Computed values

Q: What does r²SCAN give for O_i in zirconium aluminum carbide (Zr5Al3C) in P63/mcm, no. 193?
A: The binding energy of one added O atom is 4.17 eV, the volume that one added O atom takes up is 2.5 Å³ and the change of the cell's net moment with one O atom added is 0.00 μB.

Task: estimate the r²SCAN result for interstitial O in Pd5Cd2Tl in I4/mmm.
Answer: binding energy of one added O atom -0.41 eV, volume that one added O atom takes up 12.9 Å³ and change of the cell's net moment with one O atom added 0.00 μB

Task: estimate the r²SCAN result for interstitial O in Ga2SiTe in I-42d.
Answer: binding energy of one added O atom 2.55 eV, volume that one added O atom takes up 15.0 Å³ and change of the cell's net moment with one O atom added 0.00 μB

Task: estimate the r²SCAN result for O_i in ZrAl3-type MgPd3.
Answer: binding energy of one added O atom 0.73 eV, volume that one added O atom takes up 8.8 Å³ and change of the cell's net moment with one O atom added 0.00 μB

Task: estimate the r²SCAN result for O_i in columbite-type magnesium metavanadate in Pbcn, no. 60.
Answer: binding energy of one added O atom -2.24 eV, volume that one added O atom takes up 8.3 Å³ and change of the cell's net moment with one O atom added 0.00 μB

Q: What does r²SCAN give for O_i in NiAs-type titanium monosulfide?
A: The binding energy of one added O atom is 1.38 eV, the volume that one added O atom takes up is 17.4 Å³ and the change of the cell's net moment with one O atom added is 0.00 μB.

Task: estimate the r²SCAN result for O_i in Co-Ni compound Co14Ni in P42/mnm, no. 136 (remark: with a doubt in its output).
Answer: binding energy of one added O atom 0.36 eV

Task: estimate the r²SCAN result for interstitial O in WMo in Fd-3m.
Answer: binding energy of one added O atom -0.28 eV, volume that one added O atom takes up 10.1 Å³ and change of the cell's net moment with one O atom added 0.00 μB

Q: What does r²SCAN give for O_i in C2Hf3O in C2/m, no. 12?
A: The binding energy of one added O atom is 3.49 eV, the volume that one added O atom takes up is 10.6 Å³ and the change of the cell's net moment with one O atom added is 0.00 μB.

Task: estimate the r²SCAN result for interstitial O in MnP-type NiSi in Pnma (remark: with the framework broken).
Answer: binding energy of one added O atom 0.12 eV

Q: What does r²SCAN give for O_i in ordered Hf0.5Ti2.5C2 in C2/m, no. 12?
A: The binding energy of one added O atom is 6.37 eV, the volume that one added O atom takes up is -1.3 Å³ and the change of the cell's net moment with one O atom added is 0.00 μB.

Q: What does r²SCAN give for interstitial O in Zr6As2O in C2/m?
A: The binding energy of one added O atom is 5.72 eV, the volume that one added O atom takes up is -0.6 Å³ and the change of the cell's net moment with one O atom added is 0.00 μB.

Task: estimate the r2SCAN+rVV10 result for O_i in bismuth indium telluride (BiIn2Te3) in Immm, no. 71.
Answer: binding energy of one added O atom 0.96 eV, volume that one added O atom takes up 9.9 Å³ and change of the cell's net moment with one O atom added 0.00 μB

Q: What does r2SCAN+rVV10 give for O_i in cadmium beryllium telluride (CdBeTe2) in Pna21, no. 33?
A: The binding energy of one added O atom is 1.47 eV, the volume that one added O atom takes up is 13.9 Å³ and the change of the cell's net moment with one O atom added is 0.00 μB.

Q: What does r²SCAN give for O_i in α-strontium metasilicate?
A: The binding energy of one added O atom is -1.21 eV, the volume that one added O atom takes up is 9.6 Å³ and the change of the cell's net moment with one O atom added is 0.00 μB.

Q: What does r²SCAN give for O_i in barium niobium oxide (Ba2Nb5O9) in P4/mmm, no. 123?
A: The binding energy of one added O atom is 1.60 eV, the volume that one added O atom takes up is 9.9 Å³ and the change of the cell's net moment with one O atom added is 0.00 μB.

Task: estimate the r2SCAN+rVV10 result for interstitial O in MgHg2Se2S in Cmc21.
Answer: binding energy of one added O atom 0.95 eV, volume that one added O atom takes up 6.9 Å³ and change of the cell's net moment with one O atom added 0.00 μB

Task: estimate the DFT-LDA result for O_i in C2GaTi3 MAX phase.
Answer: binding energy of one added O atom 3.22 eV, volume that one added O atom takes up 10.3 Å³ and change of the cell's net moment with one O atom added 0.00 μB

Task: estimate the r²SCAN result for O_i in titanium molybdenum germanide (Ti4MoGe3) in I4/mcm, no. 140.
Answer: binding energy of one added O atom 2.68 eV, volume that one added O atom takes up 9.8 Å³ and change of the cell's net moment with one O atom added 0.00 μB

Q: What does r²SCAN give for O_i in vanadium carbide (V5C2) in C2/c, no. 15?
A: The binding energy of one added O atom is 3.84 eV, the volume that one added O atom takes up is 4.1 Å³ and the change of the cell's net moment with one O atom added is 0.00 μB.

Task: estimate the r²SCAN result for O_i in titanium germanide (Ti5Ge4) in Pnma, no. 62.
Answer: binding energy of one added O atom 2.65 eV, volume that one added O atom takes up 8.1 Å³ and change of the cell's net moment with one O atom added 0.00 μB

Q: What does r²SCAN give for O_i in Fe-Al compound Fe5Al in C2/m, no. 12?
A: The binding energy of one added O atom is 1.76 eV, the volume that one added O atom takes up is 8.8 Å³ and the change of the cell's net moment with one O atom added is 1.06 μB.

Task: estimate the r²SCAN result for O_i in gadolinium gallium garnet (Gd3Ga5O12).
Answer: binding energy of one added O atom -1.85 eV, volume that one added O atom takes up 9.8 Å³ and change of the cell's net moment with one O atom added 0.00 μB

Task: estimate the r²SCAN result for O_i in monocalcium aluminate-II.
Answer: binding energy of one added O atom -1.39 eV, volume that one added O atom takes up 7.2 Å³ and change of the cell's net moment with one O atom added 0.00 μB

Q: What does r²SCAN give for O_i in ordered In0.125Ga0.875Sb in F-43m, no. 216?
A: The binding energy of one added O atom is 1.39 eV, the volume that one added O atom takes up is 14.4 Å³ and the change of the cell's net moment with one O atom added is 0.00 μB.

Q: What does r²SCAN give for O_i in Ca2SnO4 (calcium orthostannate) in Pbam, no. 55?
A: The binding energy of one added O atom is -0.72 eV, the volume that one added O atom takes up is 8.5 Å³ and the change of the cell's net moment with one O atom added is 0.00 μB.

Task: estimate the r²SCAN result for O_i in zirconium germanide (Zr3Ge) in P42/n, no. 86.
Answer: binding energy of one added O atom 5.10 eV, volume that one added O atom takes up 6.3 Å³ and change of the cell's net moment with one O atom added 0.18 μB

Task: estimate the GGA-PBEsol result for interstitial O in ScNiP in Pnma.
Answer: binding energy of one added O atom 1.41 eV, volume that one added O atom takes up 9.2 Å³ and change of the cell's net moment with one O atom added 0.00 μB

Task: estimate the r²SCAN result for O_i in calcium manganese oxide (Ca4Mn2O7) in Cmce, no. 64.
Answer: binding energy of one added O atom 2.42 eV, volume that one added O atom takes up 0.2 Å³, change of the cell's net moment with one O atom added 0.00 μB and size of the change of volume on adding one O atom 0.17 Å³

Q: What does r²SCAN give for O_i in hafnium gallium antimonide (Hf5GaSb3) in P63/mcm, no. 193?
A: The binding energy of one added O atom is 2.67 eV, the volume that one added O atom takes up is 16.3 Å³ and the change of the cell's net moment with one O atom added is 0.00 μB.

Task: estimate the r²SCAN result for interstitial O in Ta5Al3C in P63/mcm.
Answer: binding energy of one added O atom 1.99 eV, volume that one added O atom takes up 6.4 Å³ and change of the cell's net moment with one O atom added 0.00 μB

Q: What does r2SCAN+U give for O_i in barium iron oxide (Ba2Fe6O11) in Pnnm, no. 58?
A: The binding energy of one added O atom is -0.68 eV, the volume that one added O atom takes up is 6.6 Å³, the change of the cell's net moment with one O atom added is 0.00 μB and the size of the change of volume on adding one O atom is 6.57 Å³.